Computed values

| Compound | Space group | System | Method | Remark | Result |
|---|---|---|---|---|---|
| Nb1 Os1 Sb1 | F4̄3m | Os_Sb⁰ center, 24-atom simulation cell | GGA-PBEsol | - | net spin magnetisation per cell 1.065 Bohr magnetons; largest local spin magnetic moment μ_spin 0.253 Bohr magnetons |
| CsRbAuCl | R3m | (11-20) surface, 7.2 Å film | GW (G0W0@PBE) | doubtful | calculated energy gap 5.41 eV |
| SrSn2 | P-3m1 | Ga substituting for Sn, 1 in 18 | GGA-PBEsol | - | ΔE_sub -0.05 eV |
| Ga1 Sc2 Zn1 | P4/mmm | Pb_Ga center, substituted fraction x = 1/8 | TM | doubtful: it includes the strain energy of another functional's geometry | ΔE_sub 0.85 eV |
| (110)-oriented As1 La2 Pd1 surface | Cmcm | t_film = 8.1 Å | GGA-PBEsol | - | DOS within ~0.2 eV of EF 0.721 states/eV per atom |
| Fr1 Lu1 Se2 | - | (112̄0)-oriented slab, roughly 8 angstroms thick, using the ordered phase's crystallographic axes, outermost francium atoms replaced by rubidium | HSEsol | - | ionization potential 4.91 eV |
| Mg1 S1 Sc3 | Pm3̄m | Fe_Mg center, substituted fraction x = 1/8 | optB88-vdW | doubtful: it includes the strain energy of another functional's geometry | ΔE_sub 1.07 eV |
| (112̄0)-oriented Au4 In2 Sb1 surface | R3̄m | t_film = 5.4 Å | r²SCAN | - | calculated energy gap 0.00 eV |
| Cr1 W8 | I4/mmm | - | r²SCAN+rVV10 | - | E_f 0.06 eV/atom |
| (110)-oriented Al2 Ga1 P3 surface | C222₁ | t_film = 15.5 Å | HSE | - | calculated lowest direct band-gap energy E_dir 1.797 eV |
| Cr1 Ni3 S4 | P4̄3m | - | PBEsol+DMFT | - | max. long-lived d moment (PM state) 0.219 Bohr magnetons; maximum short-time (τ = 0) d-shell moment 1.926 Bohr magnetons |
| Cs1 Cu1 S3 U1 | Cmcm | - | DFT-LDA | - | DOS within ~0.4 eV of EF 1.049 states/eV per atom; spin polarization near EF 95.37 %; largest local spin magnetic moment μ_spin 1.752 Bohr magnetons |
| chalcopyrite ZnSnAs2 | I-42d | Au substituting for Zn, 1 in 8 | r²SCAN | - | ΔE_sub 1.26 eV |
| Ga5 Pd1 Sc3 | P6̄2m | Pb_Ga center (12-fold site), dopant: Pb, 20% | PBEsol+DMFT | - | max. long-lived d moment (PM state) 0.011 Bohr magnetons; maximum short-time (τ = 0) d-shell moment 0.741 Bohr magnetons |
| (100)-oriented F6 Fe1 Mg1 Sn1 surface | C2 | t_film = 5.3 Å | r²SCAN | - | total magnetic moment per atom 0.44 μ_B/atom |
| La2 O4 Zn1 | P1̄ | As_O center (site 4 of 4), substituted fraction x = 1/16 | r²SCAN+D3(BJ) | - | ΔE_sub 4.24 eV |
| FePt3 | I4/mmm | neutral Fe-on-Pt antisite (site 1 of 2), 32-atom cell | GGA-PBEsol | - | DOS within ~0.4 eV of EF 1.011 states/eV per atom; spin polarization near EF -18.72 %; net spin magnetisation per cell 33.47 Bohr magnetons; largest local spin magnetic moment μ_spin 3.139 Bohr magnetons |
| Ag1 Au2 Ge1 Sr1 | - | (010)-oriented slab, thickness ≈ 9 Å, indexed as {100} in the underlying tetragonal cell, Pb substituted for the outermost Ge | r²SCAN | - | DOS within ~0.2 eV of EF 0.504 states/eV per atom |
| La3BiO3 | C2/m | Hf substituting for La (site 1 of 3), 1 in 18 | GGA-PBEsol | - | calculated widest band gap in the vicinity of the Fermi level 0.331 eV; calculated energy of the lowest unoccupied state relative to the highest occupied state 0.331 eV |
| (101̄0)-oriented Cr4 Mo3 V2 surface | P3̄m1 | t_film = 10.9 Å | DFT-LDA | - | workfunction 4.29 eV |
| Sr2ScO3Cl | P4/nmm | - | MACE-MPA-0 (machine-learned potential) | - | bulk modulus B0 72 GPa |
| Au2 Cu1 Sc3 Zn3 | P6̄2m | - | PET-OMat-S (machine-learned potential) | doubtful: it relaxed to a cell whose proportions differ from the given one's by over 8% | Hill-averaged shear modulus GH 36.02 GPa; polycrystalline Young's modulus (Hill) 95.63 GPa; stiffness matrix element C11 141.5 GPa; stiffness matrix element C12 71.42 GPa; stiffness matrix element C13 78.08 GPa; stiffness matrix element C33 103.2 GPa |
| Ruddlesden-Popper Sr₂TiO₄ | I4/mmm | Gd_Ti center, substituted fraction x = 1/5 | PBEsol+SOC | - | net spin magnetisation per cell 5.978 Bohr magnetons; largest local spin magnetic moment μ_spin 6.431 Bohr magnetons; maximum absolute m_orb over all atomic sites 0.024 Bohr magnetons |
| (110)-oriented Al1 Cu1 Ir1 Ru1 surface | P4mm | t_film = 8.1 Å | r²SCAN | - | mean nearest-neighbour distance 2.475 angstrom; z_max − z_min of the slab's atomic positions 6.463 angstrom; min. internuclear distance 2.413 angstrom |
| Fe1 S1 Se1 | P2₁3 | - | r²SCAN | - | length of lattice vector a 5.589 angstrom |
| Bi2 Ca2 S1 Sr2 | I4/mmm | - | HSE | - | calculated lowest direct band-gap energy E_dir 1.196 eV; harmonic average of the effective mass of holes over crystal directions 0.238 m0 |
| Al1 Mo1 N1 Ti1 | P3̄m1 | Al_Ti⁰ center, vs. pure elements, 32 atoms/cell | SG4 | doubtful: it includes the strain energy of another functional's geometry | E_form 1.98 eV |
| (100)-oriented Co1 Fe2 Pt1 surface | I4̄m2 | t_film = 7.2 Å | BEEF-vdW | - | total magnetic moment per atom 1.95 μ_B/atom |
| Te1 Zn1 | - | Nb_Zn center, substituted fraction x = 1/16 | M05-2X | - | net spin magnetisation per cell 3 Bohr magnetons; largest local spin magnetic moment μ_spin 2.073 Bohr magnetons |
| Mg2STe | R3m | - | r²SCAN | - | E_f -1.29 eV/atom |
| Li4MoO5 | P-1 | Br substituting for O (site 2 of 5), 1 in 20 | r²SCAN+D3(BJ)-ATM | - | ΔE_sub 3.56 eV |
| K2 O6 Ru1 Sc1 | Fm3̄m | Ba_K center, substituted fraction x = 1/8 | DFT-LDA | doubtful | ΔE_sub -4.06 eV |